DFT results

Compound & Space group & Functional & Remark & Energy relative to the composition-weighted average of Fr$_2$BaSrF$_6$ and Cs$_2$BaSrF$_6$ in their Fm-3m forms [meV per atom] \\
\hline
SrBaCsFrF$_6$ & F-43m & PET-MAD-S 1.6 (machine-learned potential) & doubtful: the cell and its end members may not have kept one structure & -5.282 \\